Computed values

HSE06 hybrid DFT gives the (0001) surface of Fe2Ga3 [P-3m1] (4.9 Å film) a mean density of states in a window of roughly ±0.2 eV centred on E_F of 0.352 states/eV per atom, a spin polarization around the Fermi energy of -18.75 % and a maximum site-projected spin moment of 2.678 Bohr magnetons.
DFT-LDA predicts that Al3Y2Si2 [C2/m] has a mean density of states in a window of roughly ±0.2 eV centred on E_F of 0.299 states/eV per atom.
vdW-DF-C09 gives IrHfCa (100) [P4/nmm] (4.5 Å thick film) (remark: doubtful) a mean density of states in a window of roughly ±0.2 eV centred on E_F of 0.767 states/eV per atom.
GGA-PBEsol predicts that PdTi [P4/mmm] has a mean density of states in a window of roughly ±0.2 eV centred on E_F of 1.109 states/eV per atom and a ⟨v_F⟩ of 3.895 10⁵ m/s.
DFT-LDA gives Ti2MgC (11-20) [R3m] (4.6 Å thick film) a mean density of states in a window of roughly ±0.2 eV centred on E_F of 1.042 states/eV per atom.
r2SCAN meta-GGA predicts that the (100) surface of In2Sn5 [Immm] (5.0 Å film) (remark: doubtful) has a mean density of states in a window of roughly ±0.2 eV centred on E_F of 0.594 states/eV per atom.
HISS gives Ni3PtCo [I4mm] a mean density of states in a window of roughly ±0.2 eV centred on E_F of 0.382 states/eV per atom, a spin polarization around the Fermi energy of -47.28 % and a maximum site-projected spin moment of 2.004 Bohr magnetons.
HISS predicts that InZr5 (010) [Cmmm] (20.4 Å thick film) has a mean density of states in a window of roughly ±0.2 eV centred on E_F of 1.066 states/eV per atom.